Within rev-vdW-DF2, the band of the bend of OH bonded to Si (one mode per cell) at the reacting site before the step Hf-O-H* + InMe3 → Hf-O-InMe2* + CH4 (earlier: HfCl4 binds at O-H and loses Cl as HCl, then H2O replaces the grafted group's Cl with OH, releasing HCl (three times)) on (101) surface of α-cristobalite SiO2 with 4.9 Q³ silanols/nm² (cell covering 1.6 square nanometres) (remark: not checked against measurements) is found to have an I_IR per cell (E ⊥ surface) of 25 km/mol.
Within r2SCAN+rVV10 on rev-vdW-DF2 geometries, an ordered monolayer of the phosphonic acid C18H39O3P (R-PO(OH)2 → RPO3* + H2, R = octadecyl) on clean Co(0001) (4.76 molecules/nm², 1 per cell) (remark: not checked against measurements; uncertain by about 0.2 μB) is found to have an adsorption-induced change in the spin magnetic moment of the ferromagnetic slab of 0.9 μB per molecule.
Within harmonic transition-state theory on optB88-vdW//rev-vdW-DF2, the surface reaction HfCl4* + SiI3* → HfCl3* + SiClI3* on the Si-terminated HfSi(210) surface (axes b < c < a) (remark: the same calculation in rev-vdW-DF2 missed its lab check on barriers; an adsorbate has partly split; a pose with a barely broken bond is lower; close to its periodic image, so may depend on the cell's size; the barrier may be too low, as DFT didn't follow the whole path; a much lower path may exist) is found to have a log10 of the reverse rate constant in s⁻¹ at 300 °C, per site at unit coverages of 2.7.
Within DFT (r2SCAN), AlSb (F-43m) with S on 1.56% of the Sb sites (2.7×10²⁰ cm⁻³) (periodic array of neutral dopants, at the undoped r2SCAN+rVV10 lattice) (remark: not checked against measurements) is found to have an average linear lattice expansion if the cell were free to relax of -0.152 %, a linear lattice strain per unit dopant concentration of -5.66 Å³ and a calculated bandgap variation arising from impurity-induced lattice strain alone of -0.006 eV.
Within DFT (r2SCAN), a Ga atom (bonded to 4 O; 3.64 Å from the defect) at an O vacancy holding one H (charge +1; as H on metal; the missing O was bonded to 2 In and 1 Ga; nearest metals Ga at 1.7 Å, In at 2.2 Å, In at 2.3 Å, In at 3.6 Å and In at 3.7 Å) in amorphous In-Ga mixed oxide with a molar In-to-Ga ratio of 1:1 (remark: such values missed their lab check; a learned potential made the glass; the sign means little, as η is near 1) is found to have a ⁷¹Ga quadrupole coupling C_Q (eQV_zz/h) of -19.0 MHz and an EFG asymmetry parameter η of 0.95.
Within DFT (r2SCAN), one oxygen atom introduced into the amorphous Ni50Ta50 structure (single model cell, deepest site, distances to Ta of 2.13, 2.21, 2.22, 2.25, 2.25, 2.27 Å) (remark: a learned potential made the glass) is found to have a vibration frequency of the softest of the three oxygen modes in a static host of 360 1/cm, a median of the three oxygen vibration frequencies in the frozen-host approximation of 404 1/cm and a highest of the three normal-mode frequencies of oxygen in a rigid host of 473 1/cm.
Within DFT (r2SCAN), Si:S (Fd-3m, 3.12 at.% substitutional, N_S = 1.5×10²¹ cm⁻³) (neutral dopants arranged periodically, fixed undoped r2SCAN cell, without spin-orbit interaction) (remark: not checked against measurements; its carriers are neither clearly free nor bound) is found to have a calculated average energy of the dopant-induced band in the gap above E_v of 0.91 eV, a calculated lowest energy of the dopant-induced band in the gap, referenced to the top of the valence band of 0.38 eV, a calculated maximum energy of the in-gap impurity band (IB), referenced to E_v of 1.15 eV, a fractional occupation of the impurity band in the band gap of 94 %, a S-projected weight of the in-gap impurity band of 15 % and a total projected weight of the in-gap impurity states on S's neighbors of 36 %.
TiB2 (titanium diboride) (P6/mmm) (AlB2-type, uniaxial tension along [10-10], other stress components relaxed) was studied in DFT (PBEsol), where its true stress at 15% tensile strain equals 57.0 GPa, its true stress at 16% tensile strain equals 57.2 GPa, its true stress at 17.5% tensile strain equals 56.7 GPa and its true stress at 20% tensile strain equals 53.4 GPa.
the reaction Al(CH3)3* → Al(CH3)2* + CH3* on Mo(321) precovered with 3.6 N(CH3)2 per nm² (1.11 nm² cell) was studied in rev-vdW-DF2 (remark: the layer rearranges into a higher form than its reference, and a lower one may exist), where its TS Al···C distance (bond cleavage) equals 2.47 Å, its magnitude of the imaginary frequency at the transition state in the rigid-slab approximation equals 158 1/cm, its net Bader charge on the adsorbate in the activated complex equals -0.36 e and its E_ZPE(TS) − E_ZPE(IS) equals -0.02 eV.
CH3CHNCH3 adsorbed on Al/Cu-terminated θ-CuAl2(101) was studied in rev-vdW-DF2 (remark: this method missed its lab check), where its adsorption energy, with more negative values meaning stronger binding equals -1.35 eV and its ΔE_form with CH4, NH3 and H2 gases as the energy reference equals 2.11 eV.
A sulfur substitutional (SSi) in diamond cubic elemental silicon (Fd-3m) (charge +1, spin 1/2, about Td symmetry, nucleus: Si with 4 Si at 2.35 to 2.36 Å, 3.86 Å from the atom with the most spin, mean of 12 alike) was studied in PBEsol on HSE06 geometries (remark: the isotropic part lacks core polarization), where its ²⁹Si Fermi contact term equals -2.87 MHz and its ²⁹Si anisotropic hyperfine parameter b (with A∥ = a + 2b) equals -0.42 MHz.
Within r2SCAN+rVV10 on r2SCAN geometries, interstitially incorporated Rh in amorphous LaAlO3 (+1 charge state, average over supercells) (remark: not checked against measurements; a learned potential made the glass) is found to have a ΔE‡ for 10 Å migration from the lowest-energy site of 2.82 eV.
Within ωB97M-V/SMD//B3LYP-D4 with 12 explicit outer waters plus a DLPNO-CCSD(T) correction found without them, the formation of [Ta(C6H5O)(OH)5]⁻ and H2O from [TaO(OH)4(H2O)]⁻ and C6H6O in aqueous media (ligand, in any protonation state: phenolate) (remark: not checked against measurements, and ωB97M-V/SMD's mean absolute error on binding constants is 2.5 log units) is found to have a log10(K_eq) at T = 25 °C of 0.3.
W(NtBu)2(NMe2)2 adsorbed on amorphous Al2O3 with 7.2 F per nm² (coverage 0.45 per nm², intact) was studied in r2SCAN+rVV10 (remark: one small patch, and a learned potential made the glass; the surface is metastable, as it has a lower form), where its adsorbate net charge from Bader analysis equals 0.11 e and its VL shift upon adsorption equals -1.57 eV.
layered hexagonal phase of GaN with a gadolinium cation fraction of 33.3%, constrained to stay flat (epitaxially strained to the (0001) plane of the wurtzite phase at +2% biaxial strain, single Ga32Gd16N48 SQS) was studied in DFT (PBEsol) (remark: not checked against measurements), where its ΔE vs. wurtzite film equals 260.0 meV per formula unit.
Within DD-PBE0 on HSE06 geometries, a silicon dopant on a zirconium site next to an yttrium dopant on a zirconium site (SiZr–YZr) in monoclinic zirconium oxide (P21/c) (charge 0, spin 1/2, about C1 symmetry, nucleus: Zr with 7 O at 2.05 to 2.27 Å, 2.27 Å from the atom with the most spin) (remark: a lower, rearranged state exists; the isotropic part is numerically unsure by about 3 MHz; the isotropic part lacks core polarization) is found to have a ⁹¹Zr isotropic hyperfine coupling constant of 5.81 MHz.
the gas-phase dissociation Si(OMe)3(Me-amd) → Si(OMe)3 + Me-amd (Me-amd: N,N'-dimethylacetamidinato) was studied in B2GP-PLYP-D3(BJ)//ωB97X-D3(BJ) (remark: not checked against measurements), where its D_0 equals 4.50 eV.
Within PBEsol on HSE06 geometries, Ru on Ge's site in rutile GeO2 (P42/mnm) (charge +1, spin 3/2, about D2h symmetry, nucleus: Ge with 6 O at 1.87 to 1.95 Å, 3.48 Å from the atom with the most spin, mean of 4 alike) (remark: not a gapped ground state in this method; the isotropic part lacks core polarization) is found to have an isotropic ⁷³Ge hyperfine constant of -0.75 MHz and an anisotropic ⁷³Ge hyperfine coupling constant b (A∥ = a + 2b) of -0.11 MHz.
Within HISS, a silicon vacancy near the interface between SiO2 and Si0.75Ge0.25(110) strained to the Si lattice (Si0.75Ge0.25 side of interface 1, d = 0.8 Å, NN = 1 O + 3 Si) (remark: one site in one model; one charge is only metastable; includes a wider rearrangement of the stack; the same calculation in HSE06 missed its lab check) is found to have a -1/-2 trap level above the Si0.75Ge0.25 valence band edge of 1.59 eV.
An O atom (in Cl2HOTi; bonded to H and Ti, and to Ga of the surface) of the adsorbed product of the step O-TiCl3* + H2O → O-TiCl2(OH)* + HCl (earlier: TiCl4 binds at O-H and loses Cl as HCl) on amorphous InGaZnO4 with 6.9 OH per nm² (coverage 0.86 per nm²) was studied in PBEsol ΔSCF on r2SCAN+rVV10 geometries (remark: not checked against measurements; one small patch, and a learned potential made the glass; the surface is metastable, as it has a lower form; the product may have lower forms), where its O 1s BE shift from O with 2 bonded H neighbors in H2O vapor equals -2.67 eV.
An O atom (neighbours Ga at 1.82 Å (which has 4 O), Zn at 1.90 Å (4 O), In at 2.10 Å (6 O)) in amorphous 1:1:2 indium-gallium-zinc oxide (defect-free, melt-quenched sample 7, broadened by 1 eV, energy scale aligned to the experimental peak of ZnO) was studied in r2SCAN with a full core hole (remark: such values missed their lab check; a learned potential made the glass), where its O K-edge absorption onset at a cross section of 0.25 Mb equals 532.05 eV, its spectral centroid E_c of the oxygen K-edge absorption in the range 528 to 548 eV equals 538.57 eV, its position of the 1st of 3 absorption peaks at the O K edge equals 534.2 eV, its photon energy of O K-edge absorption peak 2 of 3 equals 537.5 eV and its O K-edge absorption peak energy (3rd of 3 peaks) equals 539.5 eV.
Within optB88-vdW//rev-vdW-DF2, the reaction Ir(acac)3* → Ir(acac)2* + acac* on Ir(111) precovered with 15.5 Zn per nm² (1.61 nm² cell, acac: acetylacetonate) (remark: the same calculation in rev-vdW-DF2 missed its lab check on clean surfaces' barriers; the clean surface was searched harder than the layer; it binds differently on the clean surface; the clean surface's value is doubtful) is found to have an E_TS(covered) − E_TS(clean), both relative to the gas phase of 2.18 eV.
the gas-phase protolysis TaH2(CH3O)Cp2 + CH3OH → TaH(CH3O)2Cp2 + H2 was studied in r2SCAN-D4//ωB97X-D3(BJ) (remark: the same calculation in ωB97M-V missed its lab check on transition metals' reaction enthalpies), where its Δ_rH(298 K) equals -62.8 kJ mol⁻¹.
Within r2SCAN+rVV10, the reaction OH* + MeSO3H → O3SMe* + H2O (surface group's replacement) on hydroxylated anatase TiO2(001) with 4.7 terminal OH/nm² (cell cross-section 1.28 nm² parallel to the surface) is found to have a zero-point energy correction to the adsorption energy before reaction of 0.02 eV and a zero-point energy correction to the reaction energy from the separated reactants to the separated products of -0.03 eV.